Relaxed structures from a DFT study of Sn on Si's site next to a vacancy of Si in SiO2 (P3221)

They can include metastable forms and reference structures, such as a clean host or a free molecule. Learned potentials proposed many of the starting structures, and made any amorphous part.

A periodic cell (O96Si46Sn, charge -2), relaxed in HSE06:
143
Lattice="-12.2981 4.2602 0 -2.4596 -12.7805 0 7.3788 4.2602 10.8321" pbc="T T T"
Si -5.94 -10.513 0.037
O -10.718 -6.304 0.009
Si -3.516 -6.343 0.031
Si -6.067 -2.12 0.027
Si -8.497 2.165 0.014
Si -1.133 -2.012 0.08
O -9.567 -1.659 0.63
O -7.019 2.424 0.612
O -4.483 -10.335 0.68
O -7.074 -5.93 0.687
O -4.634 -1.823 0.695
O -11.976 2.452 0.716
O -2.176 -5.876 0.79
O -9.621 -6.462 0.948
Sn -12.525 -6.293 0.92
O -4.632 -6.762 1.124
O -7.146 -2.555 1.139
O -12.032 -2.417 1.115
O -2.14 -2.492 1.242
O -9.502 1.837 1.23
O -4.533 1.771 1.161
O -2.011 -10.77 1.732
Si -6.067 -6.512 1.794
Si -8.612 -2.287 1.774
Si -3.605 -2.263 1.849
Si -6.013 1.95 1.772
Si -1.147 -6.492 1.864
Si -10.961 1.999 1.888
Si -3.555 -10.676 1.973
O -11.88 -7.833 2.127
O -9.245 -3.642 2.327
O -6.641 -7.893 2.386
O -6.526 0.549 2.392
O -1.794 -7.826 2.483
O -11.535 -5.059 2.531
O -4.103 -3.656 2.475
O -11.445 0.575 2.485
O -1.682 0.713 2.581
O -8.44 -1.188 2.949
O -5.969 3.052 2.945
O -5.938 -5.45 3.005
O -3.559 -1.111 2.97
O -3.793 -9.482 3.062
O -0.97 -5.458 3.087
O 1.352 -1.218 3.108
Si -10.37 -4.327 3.315
Si -7.497 -0.034 3.549
Si -9.958 4.304 3.461
Si -7.518 -8.556 3.566
Si -5.051 -4.263 3.624
Si -2.693 -8.466 3.661
Si -0.048 -4.287 3.68
Si -2.625 0.006 3.665
O -6.019 -3.115 4.195
O -8.417 1.131 4.152
O -8.45 -7.482 4.277
O -1.036 -3.165 4.281
O -10.887 -3.078 4.268
O -3.523 -7.306 4.411
O -9.437 -5.142 4.408
O -3.591 1.086 4.362
O 1.48 1.061 4.381
O -8.829 3.676 4.495
O -1.728 -9.184 4.733
O -6.591 -0.626 4.742
O -4.082 3.633 4.693
O -4.111 -4.793 4.815
O -1.721 -0.688 4.8
O 0.895 -4.854 4.861
Si -8.691 -6.253 5.279
Si -8.477 2.304 5.262
Si -1.209 -2.066 5.445
Si -6.087 -2.014 5.375
Si -3.6 2.296 5.424
Si 1.314 2.261 5.41
Si 1.347 -6.287 5.476
Si -3.674 -6.168 5.531
O -7.285 -5.825 6
O -4.639 -1.768 6.019
O -2.123 2.602 5.989
O 0.201 -1.794 6.148
O -7.071 2.374 6.055
O 2.7 2.632 6.144
O -2.263 -5.928 6.263
O -9.579 -1.763 6.308
O 2.722 -2.38 6.366
O 0.222 -6.79 6.53
O -7.1 -2.546 6.495
O -7.16 6.038 6.51
O -4.814 -6.58 6.586
O -2.243 -2.608 6.555
O 0.3 1.759 6.563
O -4.577 1.895 6.637
Si -1.163 2.029 7.148
Si -6.282 -6.293 7.203
Si -3.675 -2.265 7.221
Si 1.339 -2.28 7.162
Si 3.737 2.058 7.231
Si -1.159 -6.493 7.291
Si -6.063 1.99 7.264
Si -8.429 -2.255 7.354
O -1.79 0.67 7.689
O 0.966 -3.695 7.845
O -4.316 5.073 7.817
O -1.709 -7.854 7.948
O -4.283 -3.56 7.918
O 3.22 0.667 7.856
O -8.942 -3.663 7.956
O -6.395 0.616 8.017
O 1.44 -1.192 8.342
O -3.529 -1.083 8.292
O -6.091 3.203 8.336
O -6.178 -5.212 8.396
O -1.075 3.086 8.356
O 3.905 3.13 8.424
O -0.928 -5.404 8.451
O -8.062 -1.257 8.561
Si -2.57 0.019 8.943
Si 0.027 -4.254 9.04
Si 2.38 -0.08 9.007
Si -5.128 4.316 8.984
Si 2.388 -8.524 9.086
Si -0.129 4.17 9.065
Si -5.095 -4.23 9.166
Si -7.087 -0.149 9.307
O -0.878 -3.073 9.63
O 1.458 -7.359 9.691
O -3.465 1.116 9.702
O 1.439 0.964 9.776
O -6.043 5.387 9.76
O -3.992 -5.143 9.92
O 4.129 -3.322 9.892
O -1.385 -0.516 9.897
O -1.094 5.137 9.881
O 3.375 -0.781 10.05
O -4.121 3.626 10.039
O 0.886 3.486 10.105
O 0.952 -4.859 10.218
O -5.763 -3.252 10.195
O 5.717 3.627 10.284
O -6.059 -0.592 10.431
Si -1.067 -1.873 10.695
Si -3.621 2.288 10.79

A periodic cell (O96Si46Sn, charge -3, net moment 1 μB), relaxed in HSE06:
143
Lattice="-12.2981 4.2602 0 -2.4596 -12.7805 0 7.3788 4.2602 10.8321" pbc="T T T"
Si -8.525 -6.347 0.049
O -11.651 -6.458 0.148
Si -8.549 2.25 0.062
O -4.555 -10.401 0.323
O -2.14 -11.84 0.472
O -2.143 -6.039 0.546
O -7.007 -6.131 0.572
O -9.465 -1.663 0.645
O -4.606 -1.687 0.587
O -11.966 2.329 0.655
O -7.042 2.399 0.654
O -7.039 -2.497 1.143
O -2.167 -2.542 1.086
Si -3.169 -10.552 1.235
O -4.561 -6.673 1.203
O -11.959 -2.255 1.165
O -9.466 1.519 1.193
O -4.554 1.772 1.172
O -9.372 -6.768 1.339
O -1.628 -11.096 1.646
Si -11 -6.587 1.577
Si -6.04 -6.507 1.804
Si -1.144 -6.353 1.771
Si -8.493 -2.239 1.79
Si -3.57 -2.134 1.751
Si -10.897 1.936 1.798
Si -6.011 1.988 1.807
O -1.538 0.972 2.289
O -3.43 -9.357 2.404
O -9.061 -3.611 2.389
O -6.491 -7.864 2.547
O -4.179 -3.436 2.477
O -6.506 0.622 2.515
O -11.373 -7.829 2.561
O -1.515 -7.634 2.632
O -11.076 -5.27 2.587
O -11.403 0.615 2.561
O -1.202 -5.121 2.812
O -3.359 -0.935 2.78
O -6.031 -5.292 2.867
O -10.76 3.1 2.899
O -5.943 3.141 2.933
O -8.388 -1.157 2.974
Si -2.625 -8.478 3.44
Si -10.114 -4.291 3.416
Si -2.405 0.254 3.378
Si -7.476 -8.533 3.641
Si -5.076 -4.2 3.57
Si -0.187 -4.175 3.612
Si -7.476 -0.01 3.631
Si -9.874 4.238 3.612
O -10.976 -3.128 4.144
O -1.044 -2.984 4.248
O -3.477 1.187 4.188
O -3.63 -7.486 4.266
O -8.411 -7.402 4.274
O -6.044 -3.157 4.316
O -8.444 1.089 4.283
O 1.429 0.969 4.392
O -1.796 -9.297 4.572
O -9.253 -4.989 4.592
O -4.082 -4.915 4.608
O -1.536 -0.446 4.585
O 0.617 -4.95 4.775
O -6.58 -0.64 4.805
O -8.931 3.568 4.773
O -4.208 3.568 4.858
Si -1.161 -1.804 5.343
Si -3.706 -6.293 5.362
Si 1.22 -6.325 5.351
Si -8.594 -6.239 5.364
Si -3.692 2.155 5.444
Si 1.241 2.223 5.363
Si -6.117 -2.031 5.469
Si -8.554 2.172 5.475
O -2.231 -6.101 5.997
O -9.643 -1.789 6.027
O 2.673 2.568 6.042
O -7.216 -5.839 6.072
O -4.684 -1.784 6.107
O 0.257 -1.607 6.086
O -2.288 2.423 6.186
O -7.187 2.224 6.312
O 0.225 -6.864 6.499
O -4.768 -6.571 6.524
O 2.613 -2.554 6.517
O -2.198 -2.281 6.47
O -4.723 1.533 6.535
O -7.17 5.997 6.48
O -7.189 -2.488 6.574
O 0.242 1.836 6.568
Si 3.696 1.994 7.15
Si -1.218 -6.563 7.153
Si -8.633 -2.215 7.226
Si 1.213 -2.223 7.22
Si -6.185 -6.261 7.296
Si -3.611 -2.181 7.258
Si -1.184 2.025 7.277
Si -6.075 1.777 7.407
O -1.703 -7.934 7.835
O 0.642 -3.589 7.84
O 3.172 0.606 7.785
O -4.198 5.014 7.766
O 3.145 -7.855 7.874
O -1.53 0.654 8.026
O -3.989 -3.478 8.061
O -1.131 -5.424 8.282
O 3.742 -5.318 8.322
O -3.543 -0.922 8.272
O -6.49 0.503 8.316
O 3.828 3.053 8.348
O 1.364 -1.147 8.413
O -5.854 3.052 8.372
O -1.143 3.185 8.396
O -6.185 -5.244 8.488
Si -4.994 4.285 8.943
Si 2.276 -8.58 9.02
Si -0.222 -4.309 8.998
Si 2.298 0.016 9.008
Si -0.186 4.309 9.027
Si -2.562 0.014 9.095
Si 4.625 -4.377 9.335
Sn -5.347 -3.521 9.644
O 3.695 -3.041 9.601
O 1.385 1.184 9.638
O -1.066 5.493 9.631
O 1.23 -7.548 9.671
O -1.145 -3.224 9.735
O -6.006 5.311 9.659
O -3.46 1.167 9.769
O 0.744 -4.998 10.08
O 5.718 3.554 10.119
O -3.972 3.719 10.067
O -1.659 -0.711 10.215
O 3.242 -0.558 10.182
O 0.74 3.662 10.184
O -4.254 -4.881 10.58
O 5 -5.056 10.708
Si 1.324 -6.349 10.761
Si 3.748 -1.973 10.793
Si 6.268 2.197 10.792
Si 1.317 2.297 10.804
Si -3.541 2.372 10.824

A periodic cell (O96Si46Sn, charge -2), relaxed in HSE06:
143
Lattice="-12.2981 4.2602 0 -2.4596 -12.7805 0 7.3788 4.2602 10.8321" pbc="T T T"
Si -11.002 -2.109 0.057
Si -6.223 -2.041 0.124
Si -1.158 -2.004 0.086
O -2.226 -6.091 0.505
O -4.544 -10.275 0.597
O -7.128 -6.173 0.609
O -12.043 -5.811 0.658
O -4.71 -1.86 0.655
O -7.059 2.451 0.698
O -9.594 -1.917 0.765
O -12.032 2.578 0.752
O -9.638 -6.827 0.973
O -4.656 -6.834 1.125
O -12.121 -2.575 1.107
O -9.561 1.83 1.079
O -2.125 -10.996 1.164
O -2.203 -2.457 1.224
O -4.552 2.05 1.24
O -7.174 -2.524 1.326
Si -1.261 -6.497 1.732
Si -10.978 -6.359 1.749
Si -3.589 -10.781 1.792
Si -6.089 -6.523 1.792
Si -3.674 -2.225 1.825
Si -10.965 2.035 1.835
Si -6.013 2.208 1.893
Si -8.596 -2.081 2.037
O -1.661 0.617 2.418
O -1.835 -7.804 2.473
O -11.586 -7.678 2.454
O -11.466 0.659 2.453
O -6.541 -7.834 2.586
O -4.089 -3.572 2.581
O -8.345 -0.584 2.6
O -1.224 -5.227 2.709
O -10.498 -5.203 2.775
O -6.265 0.888 2.76
O -5.974 -5.328 2.857
O -3.668 -0.999 2.872
O -6.13 3.448 2.918
O -3.566 -9.688 2.969
O 1.498 -1.112 2.991
O -9.086 -3.006 3.193
O -11.512 -4.505 3.527
Si 0.019 -4.54 3.51
Si -2.684 -8.516 3.634
Si -2.571 -0.055 3.57
Si -7.424 0.182 3.639
Si -9.961 4.37 3.612
Si -7.581 -8.35 3.703
Si -5.059 -4.276 3.652
O 0.954 -5.654 4.075
O -3.694 -7.468 4.316
O -6.03 -3.207 4.344
O 1.309 1.146 4.289
O -8.357 1.292 4.338
O -8.407 -7.146 4.357
O -3.346 1.085 4.397
O -1.616 -0.966 4.486
O -0.702 -3.509 4.551
Sn -10.472 -3.126 4.693
O -8.953 3.81 4.746
O -1.743 -9.135 4.784
O -4.12 -4.953 4.778
O -6.684 -0.708 4.76
O -4.255 3.579 4.774
O -9.34 -4.725 5.337
Si -1.051 -2.186 5.374
Si -6.099 -2.039 5.448
Si 1.274 2.285 5.433
Si -8.468 2.445 5.445
Si -3.622 -6.329 5.462
Si -3.612 2.273 5.452
Si -8.656 -6.105 5.603
O -9.399 -1.96 5.917
O -2.131 -6.225 6.032
O -4.587 -1.76 5.968
O 0.291 -1.636 6.079
O 2.718 2.433 6.105
O -7.026 2.661 6.123
O -2.209 2.66 6.139
O 0.338 -7.315 6.206
O -7.161 -5.947 6.247
O -2.144 -2.547 6.51
O -4.657 -6.714 6.638
O 2.792 -2.261 6.589
O -4.622 1.739 6.594
O 0.241 1.805 6.58
O -6.956 -2.494 6.73
O -7.118 5.851 6.685
Si -0.923 -6.797 6.991
Si -3.6 -2.271 7.135
Si -8.518 -2.291 7.172
Si 1.316 -2.149 7.209
Si -6.096 -6.469 7.318
Si -6.057 2.05 7.257
Si 3.737 1.992 7.27
Si -1.189 2.081 7.25
O -4.134 -3.632 7.814
O 0.866 -3.579 7.761
O -6.633 0.674 7.849
O -1.733 0.679 7.819
O -1.57 -8.008 7.897
O 3.321 -7.84 8.036
O 3.136 0.684 8
O -4.108 4.915 7.972
O -0.723 -5.585 8.092
O 3.757 -5.33 8.254
O -3.539 -1.144 8.286
O 1.283 -1.101 8.429
O -1.083 3.146 8.448
O 3.849 3.156 8.378
O -5.957 -5.384 8.508
O -5.943 3.116 8.452
Si -0.022 -4.364 8.846
Si -4.998 -4.215 9.046
Si -7.618 0.024 8.952
Si -2.589 -0.043 8.975
Si 2.318 -8.517 9.074
Si 2.182 0.039 9.113
Si -5.009 4.24 9.121
Si -0.095 4.271 9.055
O -1.05 -3.326 9.572
O 3.718 -3.093 9.565
O -1.003 5.474 9.629
O -5.897 -3.061 9.708
O -3.513 1.031 9.728
O 1.337 -7.46 9.804
O 1.186 1.112 9.776
O -5.947 5.337 9.829
O 0.933 -4.889 10.039
O -1.589 -0.774 10.001
O -6.717 -0.61 10.139
O -4.001 -4.81 10.169
O -4.05 3.557 10.215
O 5.692 3.592 10.219
O 3.109 -0.617 10.258
O 0.703 3.624 10.305
Si -1.161 -2.161 10.7
Si 1.357 -6.218 10.826
Si 3.673 -2.032 10.775
Si -6.08 -1.919 10.826
Si -1.11 6.556 10.815
